Simulation summary

Compound & Symmetry & Case & Method & Result \\
\hline
PtNi3La4Si4 & C2, No. 5 & - & r²SCAN & E_f -0.9 eV/atom \\
BiPtEr & F-43m, No. 216 & +2% biaxial strain parallel to (001) & HSE06 & net spin moment 1.0 μ_B/atom \\